Calculated properties

NaLiNb2O6 in R3m by DFT (PBEsol) => mean electron effective mass 0.75 electron masses
HfSiZrTiO8 in Pmm2, orthorhombic by DFT (PBE) (remark: doubtful) => mean electron effective mass 3.40 electron masses
W2MoTeO12 in P1 by DFT (PBEsol) (remark: doubtful) => mean electron effective mass 0.74 electron masses
Cs3La2LuS6 in C2/m, monoclinic by r2SCAN meta-GGA (remark: doubtful) => mean electron effective mass 0.55 electron masses
ordered Na0.5Li0.5NbBr6 in Pc, monoclinic by PBE+D3(BJ) (remark: doubtful) => mean electron effective mass 2.01 electron masses
B2NP in R3m by DFT (PBE) (remark: doubtful: the gap is so narrow that the bands may be inverted) => mean electron effective mass 0.41 electron masses
ordered AlSe0.5S0.5 in P6_3mc, hexagonal, two-dimensional crystal, 2 monolayers by r2SCAN+rVV10 (remark: doubtful) => mean electron effective mass 0.53 electron masses
GeSb2S2Te2 in R3m, rhombohedral by DFT-LDA (remark: doubtful: the gap is so narrow that the bands may be inverted) => mean electron effective mass 0.15 electron masses
Ba3HfO5 in I4/mcm, tetragonal by PBE+U => mean electron effective mass 0.40 electron masses
InAlO3 in R32, rhombohedral by r2SCAN meta-GGA => mean electron effective mass 0.29 electron masses
2H-tin(IV) sulfide, two-dimensional crystal, 3 monolayers by DFT-LDA => mean electron effective mass 0.37 electron masses
β-tin(IV) nitride in P6_3/m, hexagonal by r2SCAN meta-GGA => mean electron effective mass 0.11 electron masses
In3AlGa2P5As in P1, triclinic by WC => mean electron effective mass 0.07 electron masses
ScAgP2S6 in P-31c, trigonal, two-dimensional crystal, 2 monolayers by rev-vdW-DF2 => mean electron effective mass 2.59 electron masses
ordered AlAs0.2Sb0.8 in R3m, rhombohedral by DFT (PBEsol) => mean electron effective mass 0.11 electron masses
Na2BaMgPNO8 in P3, trigonal by DFT (PBE) => mean electron effective mass 0.62 electron masses